When C18H10Cl2O2 (space group No. 2) is calculated with r2SCAN+SOC, the valence-band spin splitting Δv is 0.00 meV, the VB spin-splitting coefficient α is 0.00 eV Å, the conduction-electron spin splitting is 0.00 meV and the SOC-induced spin-splitting parameter α (conduction band) is 0.00 eV Å. We ran r2SCAN+SOC on lead carbonate bromide (space group No. 127) and found that its valence-band spin splitting Δv is 0.00 meV, its VB spin-splitting coefficient α is 0.00 eV Å, its conduction-electron spin splitting is 0.00 meV and its SOC-induced spin-splitting parameter α (conduction band) is 0.00 eV Å. We ran r2SCAN+SOC on C10H10S8 (space group No. 2) and found that its valence-band spin splitting Δv is 0.00 meV, its VB spin-splitting coefficient α is 0.00 eV Å, its conduction-electron spin splitting is 0.00 meV and its SOC-induced spin-splitting parameter α (conduction band) is 0.00 eV Å. We ran r2SCAN+SOC on copper monobromide-IV and found that its valence-band spin splitting Δv is 0.00 meV, its VB spin-splitting coefficient α is 0.00 eV Å, its conduction-electron spin splitting is 0.00 meV and its SOC-induced spin-splitting parameter α (conduction band) is 0.00 eV Å. We ran r2SCAN+SOC on Ba3CeSn2O9 (space group No. 164) and found that its valence-band spin splitting Δv is 0.00 meV, its VB spin-splitting coefficient α is 0.00 eV Å, its conduction-electron spin splitting is 0.00 meV and its SOC-induced spin-splitting parameter α (conduction band) is 0.00 eV Å. When C18H10Cl4N2 (space group No. 2) is calculated with r2SCAN+SOC, the valence-band spin splitting Δv is 0.00 meV, the VB spin-splitting coefficient α is 0.00 eV Å, the conduction-electron spin splitting is 0.00 meV and the SOC-induced spin-splitting parameter α (conduction band) is 0.00 eV Å. When C16H18O3 (space group No. 4) is calculated with r2SCAN+SOC, the valence-band spin splitting Δv is 0.00 meV and the conduction-electron spin splitting is 0.00 meV. We ran r2SCAN+SOC on C8H14O8 (space group P-1) and found that its valence-band spin splitting Δv is 0.00 meV, its VB spin-splitting coefficient α is 0.00 eV Å, its conduction-electron spin splitting is 0.00 meV and its SOC-induced spin-splitting parameter α (conduction band) is 0.00 eV Å. When C16H24O6 (space group No. 2) is calculated with r2SCAN+SOC, the valence-band spin splitting Δv is 0.00 meV, the VB spin-splitting coefficient α is 0.00 eV Å, the conduction-electron spin splitting is 0.00 meV and the SOC-induced spin-splitting parameter α (conduction band) is 0.00 eV Å. When RbY(SO4)2 (space group P2/c) is calculated with r2SCAN+SOC, the valence-band spin splitting Δv is 0.00 meV, the VB spin-splitting coefficient α is 0.00 eV Å, the conduction-electron spin splitting is 0.00 meV and the SOC-induced spin-splitting parameter α (conduction band) is 0.00 eV Å. We ran r2SCAN+SOC on Ba7Cu3H17 (space group No. 159) and found that its valence-band spin splitting Δv is 3 meV and its conduction-electron spin splitting is 0.00 meV. When Sr2MgSb2 (space group No. 36) is calculated with r2SCAN+SOC, the valence-band spin splitting Δv is 50 meV, the conduction-electron spin splitting is 0.00 meV and the SOC-induced spin-splitting parameter α (conduction band) is 0.11 eV Å. When Ti(PO4)F (space group No. 15) is calculated with r2SCAN+SOC, the valence-band spin splitting Δv is 0.00 meV, the VB spin-splitting coefficient α is 0.00 eV Å, the conduction-electron spin splitting is 0.00 meV and the SOC-induced spin-splitting parameter α (conduction band) is 0.00 eV Å. We ran r2SCAN+SOC on AgAlGe2O6 (space group C2/c) and found that its valence-band spin splitting Δv is 0.00 meV, its VB spin-splitting coefficient α is 0.00 eV Å, its conduction-electron spin splitting is 0.00 meV and its SOC-induced spin-splitting parameter α (conduction band) is 0.00 eV Å. When C10H12S4 (space group No. 2) is calculated with r2SCAN+SOC, the valence-band spin splitting Δv is 0.00 meV, the VB spin-splitting coefficient α is 0.00 eV Å, the conduction-electron spin splitting is 0.00 meV and the SOC-induced spin-splitting parameter α (conduction band) is 0.00 eV Å. When ScSAt (space group No. 59) is calculated with r2SCAN+SOC, the valence-band spin splitting Δv is 0.00 meV, the VB spin-splitting coefficient α is 0.00 eV Å, the conduction-electron spin splitting is 0.00 meV and the SOC-induced spin-splitting parameter α (conduction band) is 0.00 eV Å.